Simulation summary

At the r2SCAN+U level, Co2O(PO4) (#15) shows a compression modulus of 155 GPa. At the r2SCAN+U level, CoO2H (#58) (nonmagnetic calculation) shows a compression modulus of 260 GPa.